First-principles data

At the hybrid DFT (HSE06) level, the (100) surface of Ti3GaN in P4/mbm (14.1 Å film) shows a work function Φ of 2.54 eV. According to hybrid DFT (HSE06), the Y2Au2Bi(101) surface in P4/mbm (t_film = 10.3 Å) has a work function Φ of 3.26 eV. According to hybrid DFT (HSE06), the (100) surface of ScTi2PtN in I4/mcm (11.4 Å film) has a work function Φ of 3.08 eV. According to TM, the MnFe3(0001) surface in P6_3/mmc (t_film = 3.9 Å) has a work function Φ of 4.43 eV. At the BLYP level, the PtPd2Al(101) surface in I4/mcm (t_film = 11.1 Å) shows a work function Φ of 4.64 eV. According to rVV10, a 2D sheet of TiSn4Se10 in C2/m (2-layer-thick film) has a work function Φ of 5.88 eV. According to DFT (PBEsol), a (100)-cut slab of Ta6Nb (~10 Å thick ({210} of the parent cubic lattice), outermost Ta replaced by Hf) has a work function Φ of 3.75 eV. According to DFT (PBEsol), the SrAgZnSi2(100) surface in I-4m2 (t_film = 8.5 Å) has a work function Φ of 3.72 eV. According to DFT (PBEsol), the CaZnIn4(110) surface in Cmcm (t_film = 13.0 Å) has a work function Φ of 3.65 eV. At the hybrid DFT (HSE06) level, the (10-10) surface of In3SbTe2 in P-3m1 (11.2 Å film) (remark: doubtful: this k-mesh is coarse for a metal) shows a work function Φ of 4.42 eV. At the DFT (PBEsol) level, the CoPd3(100) surface in I4/mmm (t_film = 7.6 Å) shows a work function Φ of 5.06 eV. At the hybrid DFT (HSE06) level, the Mg3Ir2Cu(100) surface in Cmmm (t_film = 8.6 Å) shows a work function Φ of 3.73 eV. At the DFT (PBEsol) level, the (11-20) surface of PdNi5 in P-6m2 (5.1 Å film) shows a work function Φ of 4.67 eV. According to hybrid DFT (HSE06), the (010) surface of Pt2B in Fddd (6.4 Å film) has a work function Φ of 5.43 eV. At the DFT (LDA) level, the Co2ZnSi(110) surface in P4/mmm (t_film = 11.4 Å) shows a work function Φ of 5.09 eV. At the optB88-vdW level, the SrMg2PtGe(100) surface in I4mm (t_film = 4.4 Å) shows a work function Φ of 2.75 eV. At the DFT (PBEsol) level, the LaIrNi2(11-20) surface in R3m (t_film = 6.3 Å) shows a work function Φ of 3.85 eV. At the WC level, the BaCo2N2(101) surface in I4/mcm (t_film = 5.0 Å) shows a work function Φ of 2.71 eV. At the HISS level, the Ti5TaRu6(001) surface in Immm (t_film = 19.5 Å) shows a work function Φ of 4.60 eV. According to WC, the TiCrC(11-20) surface in R3m (t_film = 5.9 Å) has a work function Φ of 3.33 eV. At the DFT (r2SCAN) level, the Au6Cu3Ga2(100) surface in P-1 (t_film = 13.7 Å) (remark: doubtful: the cells may differ in a second way, such as a distortion that only some of them made, so their differences needn't come from the stated change) shows a work function Φ of 4.68 eV. At the DFT (r2SCAN) level, the Y6Sb5Se(010) surface in C2/m (t_film = 12.8 Å) shows a work function Φ of 3.88 eV. According to DFT (r2SCAN), the NiSnSb(0001) surface in R-3m (t_film = 21.1 Å) has a work function Φ of 4.64 eV. According to DFT (r2SCAN), the MoMnAs(110) surface in F-43m (t_film = 11.9 Å) (remark: doubtful) has a work function Φ of 4.33 eV.